PBEsol predicts that NaIrTe2 (P-3m1) has an elastic stiffness constant C13 of 31.82 GPa, an elastic stiffness constant C33 of 47.31 GPa, an elastic stiffness constant C44 of 21.26 GPa, a Voigt-Reuss-Hill Poisson ratio ν_VRH of 0.268, a polycrystalline longitudinal sound velocity of 3.320 km s⁻¹ and a transverse sound velocity vt of the polycrystalline aggregate of 1.868 km s⁻¹.
HSE06 predicts that intermetallic Sc₄Au₃In (R3̄m, rhombohedral) (biaxially strained by -2% in the (101̄0) plane) has a near-Fermi-level density of states (DOS, window half-width ≈ 0.2 eV) of 0.487 states/eV per atom, a strain energy per atom of 8.182 meV per atom and an average of the two in-plane principal stresses (tension taken as positive) of -3.328 GPa.
SevenNet-l3i5 (machine-learned potential) predicts that the tin indium oxide Sn₃InO (Pm3̄m, cubic) (+2% (001) biaxial strain, out-of-plane dimension fixed) has a frequency of the lowest Γ-point optical mode (negative values denote imaginary frequencies) of -269.6 cm⁻¹.
r2SCAN gives intermetallic HfTaMo₄ (Cmmm, orthorhombic) a near-Fermi-level density of states (DOS, window half-width ≈ 0.2 eV) of 0.498 states/eV per atom, a Drude plasma energy ħω_p averaged over directions of 6.327 eV and a ρ × λ (directional average) of 9.155 10⁻¹⁶ Ω m².
HSE06 predicts that Sc3CoAu2 (P4/mmm) has an enthalpy of formation of -0.8 eV atom⁻¹.
PBEsol gives La2CuAu (Amm2) (on the lattice of La2PtAu) a near-Fermi-level density of states (DOS, window half-width ≈ 0.2 eV) of 0.906 states/eV per atom, an average Fermi velocity of 3.026 10⁵ m/s, a Drude plasma energy ħω_p averaged over directions of 3.257 eV and a ρ × λ (directional average) of 17.59 10⁻¹⁶ Ω m².
HSE06 predicts that the manganese hafnium fluoride MnHfF₆ (Fm3̄m, cubic) has a frequency of the lowest Γ-point optical mode (negative values denote imaginary frequencies) of 26.93 cm⁻¹.
PET-OMat-S (machine-learned potential) gives Sc2WMo (P4mm) an elastic stiffness constant C44 of 47.15 GPa, a Voigt-Reuss-Hill Poisson ratio ν_VRH of 0.264, a polycrystalline longitudinal sound velocity of 4.622 km s⁻¹, a transverse sound velocity vt of the polycrystalline aggregate of 2.616 km s⁻¹ and a ΘD (elastic) of 320.6 K.
rVV10 gives InAlSe2Te (Cm) (+0.8% biaxial strain in the (001) plane) a theoretical bandgap of 0.0 eV.
r2SCAN predicts that NbWGe₂Si₂ (C2/m, monoclinic) has an electron-phonon mass enhancement parameter λ of 0.260 and a conduction-electron mean free path at 300 K of 10.89 nm.
r2SCAN predicts that La2Sc2Ge2N (I4/mmm) has an enthalpy of formation of -1.3 eV atom⁻¹.
PET-OMat-S (machine-learned potential) predicts that In3BP3Sb (Amm2) has an incompressibility of 62 GPa.
r2SCAN gives B₂NP (P4̄m2, tetragonal) (biaxially strained by +3% in the (110) plane) a strain perpendicular to the (110) plane of -1.265 %.
PBEsol predicts that inverse perovskite La₃InO has an incompressibility of 73 GPa.
HSE06 predicts that intermetallic TiHg (Pmma, orthorhombic) (constrained to the TiAu lattice) has a near-Fermi-level density of states (DOS, window half-width ≈ 0.2 eV) of 0.659 states/eV per atom and an average Fermi velocity of 3.858 10⁵ m/s.
PBEsol gives the scandium aluminum nitride Sc₂AlN₃ (P3̄m1, trigonal) (remark: without LO-TO splitting) a highest optical phonon frequency at Γ of 701 cm⁻¹.